Computed values

Crystal  System  Method  Remark  E(triplet) − E(singlet) [eV]
gaseous RhCp(CO)  name: carbonyl(cyclopentadienyl)rhodium  PBE0-D3(BJ)//ωB97X-D3(BJ)  a ground state's spin is unsure  0.02